formula & symmetry & case & theory & remark & ΔE_f [eV atom⁻¹] & observed \\
\hline
As2 Ba1 Cr2 & I4/mmm, tetragonal & - & SevenNet-l3i5 (machine-learned potential) & doubtful: it relaxed to a cell whose proportions differ from the given one's by over 8% & -0.52 & - \\
ZrMoO5 & I4mm & - & GGA-PBEsol & - & -2.49 & - \\
O6 Si2 Ti1 & C222, orthorhombic & - & GGA-PBEsol & - & -2.93 & - \\
MnSnO3 & R3c & - & GGA-PBEsol & - & -1.51 & - \\
In3Ga2AlSb6 & C222 & - & GGA-PBEsol & - & -0.08 & - \\
Mn3VGeO7 & P63 & - & PBE+U & - & -2.16 & - \\
LiNbO3 & C2/m & - & GGA-PBE & - & -2.54 & LiNbO3 (R3c): formation enthalpy = -1338 kJ/mol \\
Mo1 S2 Se2 W1 & P6̄m2, hexagonal & - & PET-OMAD-S+D3(BJ) (machine-learned potential) & - & -0.85 & - \\
C5 Si3 Ti2 & R3m, rhombohedral & - & PET-MAD-S 1.6 (machine-learned potential) & - & -0.25 & - \\
Cd1 Cu5 & P6/mmm, hexagonal & - & SCAN & - & 0.08 & - \\
Ge4 Sc1 V1 & F222, orthorhombic & - & rSCAN & doubtful: it includes the strain energy of another functional's geometry & -0.25 & - \\
Na1 O9 W3 & P6/mmm, hexagonal & - & GGA-PBEsol & doubtful: it includes the strain energy of another functional's geometry & -2.21 & - \\
FeNi3Si4 & R3 & - & SevenNet-l3i5 (machine-learned potential) & - & -0.50 & - \\
Lu5 Sn3 & P6₃/mcm, hexagonal & - & AM05 & doubtful: it includes the strain energy of another functional's geometry & -0.68 & - \\
Li2CaTa2O7 & I4/mmm & - & GGA-PBEsol & - & -2.86 & - \\
ordered CdSe₀.₅S₀.₅ & - & two-dimensional crystal & LDA & - & -0.37 & - \\